We ran r²SCAN on ZnPtF6 (R-3) and found that its Vzz at the Zn nucleus is -0.85 ×10²¹ V/m², its EFG asymmetry parameter η at the Zn site is 0.00, its magnitude of the Zn quadrupole coupling constant is 2.51 MHz, its highest Zn NQR frequency is 0.753 MHz, its Vzz at the F nucleus is 22.6 ×10²¹ V/m² and its EFG asymmetry parameter η at the F site is 0.22.

When AlCa6N5 (P63/mcm, hexagonal) is calculated with r2SCAN shifted to the HSE06 gap, the calculated onset energy in excess of the band gap Eg is 0.62 eV, the optical absorption edge at 10 μm⁻¹ (direct transitions only) is 2.97 eV, the linear absorption coefficient (direct transitions, 589 nm) is 0.90 per μm and the η_max of an ideal 0.5 μm thick solar cell (direct transitions only) is 13.2 %.

We ran r2SCAN+U on CoMgBi2O6 (P21/c, monoclinic) and found that its per-atom electron population of the occupied Bi(6s) states is 1.7, its occupied Bi 6s band center relative to the Fermi level is -8.70 eV, its per-atom electron population of the occupied Bi(6p) states is 1.3, its occupied Bi 6p band center relative to the Fermi level is -4.35 eV, its per-atom electron population of the occupied Co(3d) states is 7.1 and its occupied Co 3d band center relative to the Fermi level is -2.88 eV.

When Ni2PrP2 (I4/mmm, tetragonal) is calculated with r²SCAN, the average Bader volume of Pr is 18.1 Å3, the average Bader volume of Ni is 11.6 Å3 and the average Bader volume of P is 16.9 Å3.

When MnV3P6O24 (P1, triclinic) is calculated with r2SCAN+U, the energy above the convex hull is 34 meV/atom and the crystal density is 3.07 g cm⁻³.

When Ti3ICl7 (Cm) is calculated with r2SCAN+U+rVV10 shifted to the HSE06 gap, the index of refraction along b at a wavelength of 589 nm is 1.45, the refractive index at 589 nm at 4° to the c axis is 2.03 and the refractive index at 589 nm nearly normal to the bc plane is 2.19.

When Ca2Ba2Sb2O (I4/mmm, tetragonal) is calculated with r2SCAN+rVV10, the density of states effective mass for electrons is 0.27 m₀, the CB effective density of states at 300 K is 3.6e+18 cm⁻³, the energy separation between the two lowest conduction bands is 0.91 eV, the mh is 0.27 m₀, the hole density-of-states effective mass is 0.77 m₀ and the valence band effective density of states Nv at 300 K is 1.7e+19 cm⁻³.

We ran r²SCAN on Ga2Y4O (I4/mmm, tetragonal) and found that its optical reflectivity R at 450 nm is 42 %, its optical reflectivity R at 550 nm is 47 %, its optical reflectivity R at 633 nm is 48 % and its optical reflectivity R at 650 nm is 48 %.